First-principles data

Calculations on a Ga atom (neighbours O at 1.87, 1.89, 1.91, 1.96 and 2.14 Å; nearest metal Zn at 2.78 Å; 4.55 Å from the defect) at an O vacancy (charge +1; the missing O was bonded to 1 Ga and 3 Zn; nearest metals Ga at 1.9 Å, Zn at 2.5 Å, Zn at 2.6 Å, Zn at 2.7 Å and Ga at 3.6 Å) in amorphous gallium zinc oxide with an atomic Ga:Zn ratio of 1:1 with r2SCAN (remark: a learned potential made the glass; this form is never the stable one in HSE06) yield a spin-up minus spin-down s-electron count in the atomic PAW sphere of 0.004 electrons, a l = 1 projected spin population in the atom's PAW augmentation sphere of 0.004 electrons and a nd↑ − nd↓ in the atom's PAW sphere of 0.002 electrons.
Calculations on an In atom (neighbours O at 2.05, 2.09, 2.10 and 2.11 Å; nearest metal Ga at 2.96 Å; 2.01 Å from the defect) at an O vacancy (charge +1; the missing O was bonded to 3 In; nearest metals In at 1.8 Å, In at 2.0 Å, In at 2.2 Å, Zn at 3.2 Å and Zn at 3.4 Å) in low-density a-InGaZnO₄ model with ρ = 4.75 g·cm⁻³ with r2SCAN (remark: a learned potential made the glass; this form is never the stable one in HSE06) yield a spin-up minus spin-down s-electron count in the atomic PAW sphere of 0.017 electrons, a l = 1 projected spin population in the atom's PAW augmentation sphere of 0.023 electrons and a nd↑ − nd↓ in the atom's PAW sphere of 0.012 electrons.
With HSE06 on r2SCAN geometries, we obtain for an In atom (neighbours O at 2.04, 2.09, 2.12, 2.14 and 2.31 Å; nearest metal Zn at 2.92 Å; 4.61 Å from the defect) at an O vacancy (charge +1; the missing O was bonded to 2 Ga and 1 Zn; nearest metals Ga at 1.7 Å, Ga at 2.2 Å, Ga at 3.1 Å, Zn at 3.3 Å and Zn at 3.4 Å) in a-In–Ga–Zn–O with cation ratio In:Ga:Zn = 1:1:2 (remark: a learned potential made the glass; this form is never the stable one in HSE06) a spin-up minus spin-down s-electron count in the atomic PAW sphere of 0.006 electrons, a l = 1 projected spin population in the atom's PAW augmentation sphere of 0.002 electrons and a nd↑ − nd↓ in the atom's PAW sphere of 0.001 electrons.
With HSE06 on r2SCAN geometries, we obtain for a Ga atom (neighbours O at 1.80, 1.83, 1.89 and 1.93 Å; nearest metal Ga at 3.06 Å; 4.47 Å from the defect) at interstitial H (charge 0; as H on metal; nearest metals Ga at 2.2 Å, In at 2.8 Å, Ga at 2.8 Å, Ga at 3.0 Å and Ga at 3.1 Å) in amorphous indium gallium oxide with an atomic In:Ga ratio of 1:5 (remark: a learned potential made the glass; the structure isn't a minimum in HSE06; this form is never the stable one in HSE06) a spin-up minus spin-down s-electron count in the atomic PAW sphere of 0.001 electrons, a l = 1 projected spin population in the atom's PAW augmentation sphere of 0.003 electrons and a nd↑ − nd↓ in the atom's PAW sphere of 0.001 electrons.